Computed values

[GGA-PBEsol] Ti2Ni2Sn(100) (P4_2/mnm), 13.5 Å thick film: density of electronic states g(E) within roughly 0.2 eV on either side of the Fermi level = 0.728 states/eV per atom